DFT results

At the DFT-LDA level, an isolated sheet of rhombohedral BiSbSe2Te (space group R3m) (thickness 1 layer) (remark: doubtful: it includes the strain energy of another functional's geometry) shows an E_f of -0.2 eV/atom.
According to DFT-LDA, CdMgZn4Se6 (space group P3m1) has a bulk elastic modulus of 64 GPa.
According to GGA-PBEsol, rhombohedral AlScO3(11-20) surface (space group R3c) (7.7 Å thick layer) (remark: doubtful: it includes the strain energy of another functional's geometry) has an E_surf of 1.8 J/m².
According to GGA-PBEsol, PtPdSi2 (space group Pmn21) has a density of states within about 0.4 eV of the Fermi energy of 0.254 states/eV per atom.
At the GGA-PBE level, wolframite-type TaScO4(001) surface (10.3 Å thick layer) shows an electron affinity χ of 3.4 eV.
According to PBE+D4, the (111) surface of Au (space group Fm-3m) (11.8 Å film) has a vacuum work function of 5.3 eV. In the lab, it shows a work function of 5.31 eV (fcc, (111) face).
At the MACE-MPA-0 (machine-learned potential) level, a neutral lithium-site vacancy (next to 4 Au and 4 Li) in cubic AuLi2Ge (space group F-43m) (32-atom supercell, referenced to the pure elements) shows a formation enthalpy of 1.0 eV.
At the WC level, hcp Ni(0001) surface (space group P63/mmc) (12.1 Å thick layer) (remark: doubtful: it includes the strain energy of another functional's geometry) shows an E_surf of 2.2 J/m². Measurements on Ni (Fm-3m) find a mean surface energy of 1.82 J/m².